Calculated properties

Task: estimate the r²SCAN result for CrPd3Au (C2/c).
Answer: shortest Cr–Pd distance 2.76 angstrom, first-neighbor distance r(Pd–Pd) 2.77 angstrom and shortest Pd–Au distance 2.78 angstrom

Task: estimate the r²SCAN result for Na2Ba4Tc2O11 (Amm2).
Answer: electron effective mass along the c axis 2.9 m_e, electron effective mass along the b axis 3.2 m_e and effective electron mass in the a direction 3.9 m_e